{"compound": "In3Pd2", "space_group": "P-3m1, No. 164", "system": "point defect Sn_Pd, substitution level 1/12", "method": "BEEF-vdW", "remark": "doubtful: it includes the strain energy of another functional's geometry", "substitutional energy [eV]": 1.87}
{"compound": "L12 Rh3V", "system": "point defect Sb_V, substitution level 1/8", "method": "WC", "remark": "doubtful: it includes the strain energy of another functional's geometry", "substitutional energy [eV]": 0.59}
{"compound": "Zn3Ti3N", "space_group": "Fd-3m, No. 227", "system": "point defect Zr_Ti, substitution level 1/12", "method": "PET-OMat-S (machine-learned potential)", "substitutional energy [eV]": 0.05}
{"compound": "GaZn2Ti3", "space_group": "C2/m, No. 12", "system": "point defect Al_Ga, substitution level 1/6", "method": "BEEF-vdW", "remark": "doubtful: it includes the strain energy of another functional's geometry", "substitutional energy [eV]": 0.18}